First-principles data

compound	space group	system	method	remark	diffusion activation energy at constant vacancy concentration [eV]
RuTi	#221	Nb diffusion via vacancies, substitutional on the Ti site, paired with V_Ti	RPBE on r2SCAN geometries	the same calculation in r2SCAN missed its lab check	2.67
Nb₂N (niobium subnitride)	#162	Au diffusion via vacancies, substitutional on the Nb site, paired with V_Nb	RPBE on r2SCAN geometries	the same calculation in r2SCAN missed its lab check	2.75
NbC (niobium(IV) carbide)	#225	Mn diffusion via vacancies, substitutional on the Nb site, paired with V_Nb	PBEsol on r2SCAN geometries	the same calculation in r2SCAN missed its lab check; the ideal crystal is unstable in this method	4.34
MoSi2	I4/mmm	Be migration by the vacancy mechanism, on Si's site, paired with a vacancy of Si	r²SCAN	this method missed its lab check; may not be converged with the cell's size	1.09
TiSi₂ (titanium disilicide)	#63	Al diffusion via vacancies, substituting for Si, with an Si vacancy partner, cell setting a < c < b	RPBE on r2SCAN geometries	the same calculation in r2SCAN missed its lab check	0.76
RhAl (rhodium aluminide)	#221	Fe diffusion via vacancies, substitutional on the Rh site, paired with V_Rh	optB86b-vdW on r2SCAN geometries	the same calculation in r2SCAN missed its lab check; an upper bound	3.86
MoN	Pnma	Bi migration by the vacancy mechanism, on Mo's site, paired with a vacancy of Mo, axes b < c < a	optB86b-vdW on r2SCAN geometries	the same calculation in r2SCAN missed its lab check; the perfect host can distort, which makes this less sure; a structure wasn't relaxed in its final electronic state	2.01
Ta₂AlC	#194	La diffusion via vacancies, substitutional on the Al site, paired with V_Al	r²SCAN	this method missed its lab check; an upper bound	0.19
IrSi	Pnma	Sn migration by the vacancy mechanism, on Si's site, paired with a vacancy of Si, axes b < a < c	RPBE on r2SCAN geometries	the same calculation in r2SCAN missed its lab check; an upper bound	0.98
Ti₂AlN	#194	Au diffusion via vacancies, substitutional on the Al site, paired with V_Al	optB86b-vdW on r2SCAN geometries	the same calculation in r2SCAN missed its lab check	0.73
Ru₂Al₃	#139	K diffusion via vacancies, substitutional on the Al site, paired with V_Al	optB86b-vdW on r2SCAN geometries	the same calculation in r2SCAN missed its lab check; an upper bound	0.90
ZrB2	P6/mmm	Ir migration by the vacancy mechanism, on Zr's site, paired with a vacancy of Zr	optB86b-vdW on r2SCAN geometries	the same calculation in r2SCAN missed its lab check; may not be converged with the cell's size	4.07
MoC	P-6m2	Si migration by the vacancy mechanism, on Mo's site, paired with a vacancy of Mo	PBEsol on r2SCAN geometries	the same calculation in r2SCAN missed its lab check	2.26
NbB₂ (niobium diboride)	#191	Ir diffusion via vacancies, substitutional on the Nb site, paired with V_Nb	optB86b-vdW on r2SCAN geometries	the same calculation in r2SCAN missed its lab check; an upper bound	4.32
MoP (molybdenum monophosphide)	#187	Mn diffusion via vacancies, substitutional on the Mo site, paired with V_Mo	r²SCAN	this method missed its lab check	3.73
ScAl	#221	Sb diffusion via vacancies, substitutional on the Al site, paired with V_Al	RPBE on r2SCAN geometries	the same calculation in r2SCAN missed its lab check; the whole cell distorts, so it may depend on the cell's size; an upper bound	2.04
ZrC (zirconium monocarbide)	#225	Co diffusion via vacancies, substitutional on the Zr site, paired with V_Zr	optB86b-vdW on r2SCAN geometries	the same calculation in r2SCAN missed its lab check; a lower path may be missing	1.93
OsAl	#221	In diffusion via vacancies, substitutional on the Al site, paired with V_Al	RPBE on r2SCAN geometries	the same calculation in r2SCAN missed its lab check; an upper bound	3.32
TaSi₂ (tantalum disilicide)	#180	Ir diffusion via vacancies, substitutional on the Ta site, paired with V_Ta	optB86b-vdW on r2SCAN geometries	the same calculation in r2SCAN missed its lab check; an upper bound; a lower path may be missing	5.30
TiTaN₂	#141	Cd diffusion via vacancies, atomically ordered alloy, impurity substituting for nitrogen and paired with a vacant nitrogen site	r²SCAN	this method missed its lab check	2.10
Ni₂Al₃	#164	Sb diffusion via vacancies, from substitutional Sb on the Ni sublattice plus an Ni vacancy, the most stable pair having Sb on an Al site	optB86b-vdW on r2SCAN geometries	the same calculation in r2SCAN missed its lab check; may not be converged with the cell's size; an upper bound	1.09
WC (tungsten monocarbide)	#187	Be diffusion via vacancies, substitutional on the C site, paired with V_C	PBEsol on r2SCAN geometries	the same calculation in r2SCAN missed its lab check	2.63
Ti₃SiC₂ (titanium silicocarbide)	#194	Cd diffusion via vacancies, substitutional on the Si site, paired with V_Si	optB86b-vdW on r2SCAN geometries	the same calculation in r2SCAN missed its lab check	0.80
HfC (hafnium monocarbide)	#225	Os diffusion via vacancies, substitutional on the C site, paired with V_C	optB86b-vdW on r2SCAN geometries	the same calculation in r2SCAN missed its lab check	2.14